Computed values

t-Hf0.5Zr0.5O2:Zn (P42/nmc) with 3.12% Zn on the cation sublattice and 1.56% charge-compensating V_O on the O sublattice, epitaxially strained to the (001) plane of the polar phase at +2% biaxial strain, in its own lowest-energy orientation, single Zr16Hf15ZnO63 SQS by r2SCAN+rVV10 (remark: the tetragonal cell is distorted, and is tetragonal only on average) => CN_eff(Zn) 3.7, mean bond length of zinc atoms 1.963 Å, CN_eff(Hf) 6.1, mean bond length of hafnium atoms 2.120 Å, CN_eff(Zr) 6.1, mean bond length of zirconium atoms 2.141 Å
wurtzite ZnO with Li on 16.7% of the cation sites and Sc on 16.7% of the cation sites, stress-free, one quasi-random Zn32Li8Sc8O48 cell by r2SCAN+rVV10 => CN_eff(Zn) 3.9, mean bond length of zinc atoms 1.965 Å, CN_eff(Li) 3.8, mean bond length of lithium atoms 1.957 Å, CN_eff(Sc) 4.2, mean bond length of scandium atoms 2.012 Å
wurtzite ZnO with Mg on 33.3% of the cation sites, (0001) film at 0% biaxial strain, one quasi-random Zn32Mg16O48 cell by r2SCAN+rVV10 => CN_eff(Zn) 4.0, mean bond length of zinc atoms 1.971 Å, CN_eff(Mg) 4.0, mean bond length of magnesium atoms 1.961 Å, CN_eff(O) 4.0, mean bond length of oxygen atoms 1.968 Å
planar layered-hexagonal ZnO, constrained flat, pinned to the wurtzite polymorph's (0001) surface mesh, biaxial in-plane strain of -3% by r2SCAN+rVV10 => CN_eff(Zn) 3.0, mean bond length of zinc atoms 1.807 Å, CN_eff(O) 3.0, mean bond length of oxygen atoms 1.807 Å
layered hexagonal (held flat) Zn0.67Mg0.33O with uncompensated vacancies on 2.08% of the O sites, cell and ions relaxed to zero stress, single Zn32Mg16O47 SQS cell by r2SCAN+rVV10 => CN_eff(Zn) 4.5, mean bond length of zinc atoms 2.037 Å, CN_eff(Mg) 4.8, mean bond length of magnesium atoms 2.027 Å, CN_eff(O) 4.7, mean bond length of oxygen atoms 2.033 Å
antipolar Pbca phase of Hf0.5Zr0.5O2 with Zn substituted on 3.12% of the cation sites and 1.56% of the O sites vacant for charge compensation, cell and ions relaxed to zero stress, single Zr16Hf15ZnO63 SQS cell by r2SCAN+rVV10 => CN_eff(Zn) 5.9, mean bond length of zinc atoms 2.142 Å, CN_eff(Hf) 6.7, mean bond length of hafnium atoms 2.127 Å, CN_eff(Zr) 6.8, mean bond length of zirconium atoms 2.148 Å